First-principles data

HSE06 hybrid DFT gives a nanosheet of MoSeTe (Pnma, orthorhombic) (3-layer) an electron affinity χ of 3.8 eV.
r2SCAN meta-GGA gives Sb_{Se} in SeTe5 (C2, monoclinic) (sublattice concentration 1/6) a substitutional energy of 0.2 eV.
HSE06 hybrid DFT gives a (110)-oriented surface of SSeSn (I4_1md, tetragonal) (7.9-Å-thick slab) an electron affinity χ of 4.8 eV.
DFT-LDA predicts that a (110)-oriented surface of gallium antimonide (8.6-Å-thick slab) has a surface energy σ of 0.7 J/m2.
BLYP gives a (100)-oriented surface of CoRuSi2V2 (Pmn2_1, orthorhombic) (7.4-Å-thick slab) a DOS within ~0.2 eV of EF of 0.848 states/eV per atom.
DFT-LDA gives a sheet of ZrTiTe4 a DOS within ~0.4 eV of EF of 0.420 states/eV per atom.
r2SCAN meta-GGA gives a (11-20) film of MoC (about 7 Å thick, with Ge for the outermost C) a work function φ of 4.7 eV.
PET-OMat-S (machine-learned potential) predicts that Zn_{Sc} in Al5N6Sc (R3, rhombohedral) (sublattice concentration 1/4) has a substitutional energy of 3.7 eV.